{"formula": "rhombohedral Fe6MnCo2", "sg": "R-3, no. 148", "xc": "r²SCAN", "volume [Å³ per atom]": 11.8}
{"formula": "orthorhombic Sn3Ge3Si2", "sg": "Pmm2, no. 25", "case": "Ga(Sn) (next to 4 Si), 1/12 substitution", "xc": "r²SCAN", "calculated gap between filled and empty levels [eV]": 0.000}
{"formula": "tetragonal FeRh4", "sg": "I4/mmm, no. 139", "xc": "GGA-PBEsol", "remark": "not the ground state", "net magnetic moment [μB per atom]": 0.48}
{"formula": "hexagonal Ti10Ge3Si3", "sg": "P-62m, no. 189", "xc": "r²SCAN", "density of states within about 0.4 eV of the Fermi level [states/eV per atom]": 0.652}
{"formula": "tetragonal Ta4WCr", "sg": "P4/mmm, no. 123", "xc": "r²SCAN", "calculated band gap [eV]": 0.00}
{"formula": "SrNi2Si", "sg": "Pmmn", "case": "neutral Ni vacancy, 32-atom cell", "xc": "HSE06", "density of states within about 0.4 eV of the Fermi level [states/eV per atom]": 0.337}
{"formula": "Ga4Al3P3As4", "sg": "Cm", "case": "neutral H interstitial, 28-atom cell", "xc": "r²SCAN", "calculated widest gap near the Fermi level [eV]": 0.854, "calculated gap between filled and empty levels [eV]": 0.168}
{"formula": "3R-CuInO2", "xc": "MACE-MPA-0 (machine-learned potential)", "elastic constant C44 [GPa]": 16.44, "Poisson's ratio (Hill average)": 0.366, "longitudinal speed of sound in a polycrystal [km/s]": 5.000, "transverse speed of sound in a polycrystal [km/s]": 2.300, "elastic Debye temperature [K]": 317.1}
{"formula": "tetragonal Y4SiAs2Se", "sg": "I-4m2, no. 119", "case": "(100) facet, film thickness 14.3 Å", "xc": "SOGGA", "remark": "doubtful: it includes the strain energy of another functional's geometry", "surface energy [J/m²]": 0.83}
{"formula": "triclinic CrVP2O8F2", "sg": "P-1, no. 2", "case": "neutral Cr(i), 28 atoms per supercell", "xc": "r²SCAN", "net spin moment of the cell [μB]": 12, "largest spin moment on one atom [μB]": 2.904}
{"formula": "tetragonal YCo2BGe", "sg": "I4mm, no. 107", "case": "(100) facet, film thickness 5.6 Å", "xc": "HSE06", "remark": "doubtful: it includes the strain energy of another functional's geometry", "surface energy [J/m²]": 2.26}
{"formula": "Ag2Cu3F8", "sg": "C2/m", "case": "(110) surface, 15.3 Å film", "xc": "HSE06", "remark": "doubtful: the cells may differ in a second way, such as a distortion that only some of them made, so their differences needn't come from the stated change", "ionization potential [eV]": 7.86}